1. TaGaOBr3Cl [P1]: rev-vdW-DF2 calculated density 5.067 g/cc, average nearest-neighbour interatomic distance 2.442 Å, lattice parameter a 6.790 Å, lattice constant b 7.733 Å, c-axis length 8.310 Å, mean shortest distance from Cl to any other atom 2.367 Å
2. Ru2CoNi3 [P3m1]: DFT-HSE06 density of states within about 0.2 eV of the Fermi energy 0.363 states/eV per atom, spin polarization near the Fermi level 1.85 %, maximum local spin moment 2.157 μB
3. Fe2GeO5 [#63], (0 0 1) slab, 14.2-Å-thick slab: DFT-HSE06 EA 5.99 eV
4. K3YCl6 [#148], I incorporated on the Cl sublattice, 1/18 substitution: DFT-HSE06 substitutional energy 1.02 eV
5. Sc2Zr2BiAs [#107], neutral missing Sc atom (9-fold site), vs. pure elements, 30 atoms/cell: DFT-r2SCAN ΔEf 2.08 eV
6. WRhPt [Imm2], (100) surface, 6.8 Å film: DFT-HSE06 (remark: doubtful: it includes the strain energy of another functional's geometry) surface energy γ 2.89 J m-2
7. InAu2Sb [#6], neutral missing Au atom (next to 2 Au, 4 In and 2 Sb), cell size N_atoms = 32: DFT-r2SCAN mean outward displacement of first-shell atoms from the defect site 0.004 Å, largest host-atom relaxation distance 0.152 Å
8. Mn3Fe2Si3 [#193], Mg incorporated on the Mn sublattice, 1/12 substitution: DFT-r2SCAN density of states within about 0.4 eV of the Fermi energy 0.520 states/eV per atom, spin polarization near the Fermi level -36.74 %, total magnetic moment per cell 42.99 μB, maximum local spin moment 3.276 μB
9. FrLuS2 [#166], (11-20) slab, 6.0-Å-thick slab: DFT-r2SCAN calculated energy band gap 2.11 eV
10. Hf6PdAs2 [P31m], Zr substituting for Hf (4-fold site), 1 in 18: DFT-PBEsol substitutional energy -0.04 eV
11. CrCo7 [#225], neutral missing Co atom (next to 12 Co), supercell size: 32 atoms, chemical potential limit: Cr-rich: DFT-PBEsol (remark: doubtful) ΔEf 2.09 eV
12. Sr5Au4Ge [P4/mmm], La substituting for Sr (site 3 of 3), 1 in 20: DFT-r2SCAN density of states within about 0.4 eV of the Fermi energy 0.562 states/eV per atom
13. YZrAs [#129], Bi incorporated on the As sublattice, 1/8 substitution: DFT-r2SCAN lattice parameter a 4.152 Å, c-axis length 7.978 Å, average distance from the impurity site to the 9 nearest atoms 3.090 Å, volumetric strain based on volume per atom 2.378 %
14. Ba3CaTe4 [#13], neutral Ba self-interstitial, cell size N_atoms = 32: DFT-HSE06 calculated largest spacing between adjacent energy levels near the Fermi level 2.076 eV, calculated HOMO-LUMO gap 0.000 eV
15. CaYSeS [#160], (11-20) slab, 5.9-Å-thick slab: DFT-r2SCAN workfunction 2.35 eV
16. K4ZnSb2 [#166]: DFT-r2SCAN atomic volume 42.8 Å³ per atom
17. CrPd14Ga [P4/mmm]: N12 (remark: doubtful: the run may have ended in a false, metastable or unconverged electronic or spin state) density of states within about 0.4 eV of the Fermi energy 1.386 states/eV per atom, spin polarization near the Fermi level -0.89 %, maximum local spin moment 0.054 μB
18. ScNi3PtAu [R3m]: DFT-r2SCAN bulk modulus 184 GPa
19. Co2P2O7 (cobalt(II) pyrophosphate) [#14], neutral missing O atom (site 4 of 4), cell size N_atoms = 44: DFT-r2SCAN (remark: not the ground state) total magnetic moment per cell 24 μB, maximum local spin moment 2.676 μB
20. Sn3Ge3Si [#8], neutral missing Sn atom (site 5 of 6), cell size N_atoms = 42: HSE12 density of states within about 0.4 eV of the Fermi energy 0.139 states/eV per atom
21. MgZr2In [#139], (1 0 0) slab, 8.7-Å-thick slab: r²SCAN+SOC workfunction 3.84 eV
22. ZnAs2 (zinc diarsenide) [#96], (0 0 1) slab, 19.3-Å-thick slab: PBEsol+U (remark: doubtful: it includes the strain energy of another functional's geometry) surface energy γ 0.41 J m-2
23. Hf2Pt2AlSb [#43], neutral missing Hf atom, cell size N_atoms = 24: DFT-HSE06 (remark: doubtful) total magnetic moment per cell 0.252 μB, maximum local spin moment 0.019 μB
24. Ti4CuAl3 [#160], (11-20) slab, 7.1-Å-thick slab: HSE03 (remark: doubtful: the k-mesh, or the interpolation on it, may be too coarse) density of states within about 0.2 eV of the Fermi energy 0.606 states/eV per atom